Simulation summary

| Formula | Symmetry | Theory | max. atomic moment [μB] | net magnetization [T] | Magnitude of the spin polarisation of the Fermi-level density of states [%] | Lowest energy among non-FM spin configurations, referenced to FM [meV per magnetic atom] |
|---|---|---|---|---|---|---|
| Pa$_3$VSb$_5$ | P6$_3$/mcm | r2SCAN+rVV10 | 2.33 | 0.33 | 70 | 8 |